- a-SiO<sub>2</sub>, one Xe atom, at one cell's limiting aperture, a ring window of 8 Si and 8 O atoms, centered 2.06 Å from the closest atom of the undeformed glass, nearest contact Xe–O 2.79 Å: rev-vdW-DF2 on r²SCAN+rVV10 geometries (remark: not checked against measurements; a learned potential made the glass) permeation activation energy E<sub>P</sub> (maximum along the most favorable pathway through the glass, measured from the free gas) 2.51 eV, E<sub>a</sub> for diffusion (highest transition state on the easiest route through the glass vs. the most stable site) 2.73 eV